## BaAg2SnS4 (I222), (100) surface
the study of adsorption in HSE06 (starting from r2SCAN+rVV10's structures) results
adsorption energy of S by HSE06: 0.75 eV

## epsilon1-copper germanide (No. 59), (001) facet
the study of adsorption in HSE06 (starting from r2SCAN's structures) results
adsorption energy of S by HSE06: -0.55 eV

## domeykite (tricopper arsenide), (110) facet
the study of adsorption in HSE06 (starting from r2SCAN's structures) results
adsorption energy of S by HSE06: -0.53 eV

## Ag3TaTe2Se2 (F-43m), (100) surface
the study of adsorption in HSE06 (starting from r2SCAN+rVV10's structures) results
adsorption energy of S by HSE06: 0.97 eV

## zinc antimony nitride (No. 44), (100) facet
the study of adsorption in HSE06 (starting from r2SCAN+rVV10's structures) results
adsorption energy of S by HSE06: 0.30 eV

## Ni9Pd4SiTe25 (No. 143), (0001) facet
the study of adsorption in HSE06 (starting from r2SCAN's structures) results
adsorption energy of S by HSE06: -0.49 eV

## stannite Cu2ZnGeSe4 (I-42m), (001) surface
the study of adsorption in HSE06 (starting from r2SCAN's structures) results
adsorption energy of S by HSE06: 1.25 eV

## Ba3In2As4 (No. 15), (101) facet
the study of adsorption in HSE06 (starting from r2SCAN+rVV10's structures) results
adsorption energy of S by HSE06: -0.65 eV

## Sr4SnSi (No. 166), (0001) facet
the study of adsorption in HSE06 (starting from r2SCAN's structures) results
adsorption energy of S by HSE06: -1.82 eV

## L12 Cu3Al (No. 221), (111) facet
the study of adsorption in HSE06 (starting from r2SCAN's structures) results
adsorption energy of S by HSE06: -1.15 eV